First-principles data

Calculations on the (010) surface plane of CrSiP2ON5 in Cm with r2SCAN yield a surface energy σ of 2.39 J/m2. Calculations on Zn2MnO3 in Cmc21 with HSE06+D3 yield a largest local moment of 4.03 Bohr magnetons, a μ_0M of 0.00 T and a lowest energy among non-FM spin configurations, referenced to FM of -43 meV per magnetic atom.